Computed values

| crystal | method | result |
|---|---|---|
| cyclo[C(CHC)CH(O)CHCCCH] adsorbed on Ru(10-11) | rev-vdW-DF2 | net Bader charge on the adsorbate -1.71 e; work function change on adsorption (one adsorbate per 0.93 nm²) -0.44 eV; highest harmonic wavenumber of the adsorbate 3024 cm-1 |
| adsorbed CHC(C)CH on Mo(111) | rev-vdW-DF2 | net Bader charge on the adsorbate -2.28 e; work function change on adsorption (one adsorbate per 1.2 nm²) -0.10 eV; highest harmonic wavenumber of the adsorbate 2982 cm-1 |